## sinoite (disilicon dinitride oxide), phosphorus substitutional on silicon next to a fluorine substitutional on oxygen (PSi–FO), q = 0, point group C1
PBEsol at r2SCAN's lattice results
fluorine–silicon bond distance in the defect center: 1.592 Å